Calculated properties

epsilon-InSe (P-6m2), sheet, 2 layers by PBE+D3(BJ) → me* 0.15 m0
ordered AlAs0.75P0.25 (P-43m) by PBE+D3(BJ) → me* 0.37 m0
ordered Mg0.25Zn0.5Cd0.25O (Pm) by DFT (PBEsol) → me* 0.16 m0
SnTiHf2O8 (Immm) by DFT (PBEsol) → me* 0.76 m0
AgLi3F4 (Im-3m) by DFT (PBEsol) → me* 0.53 m0
SnGeSi6O16 (C2) by RPBE → me* 1.18 m0
TlF-I, two-dimensional (2D) nanosheet, 2-layer slab by GLLB-SC → me* 0.44 m0
orthorhombic GeS (Pnma), sheet, 3 layers by rev-vdW-DF2 → me* 1.55 m0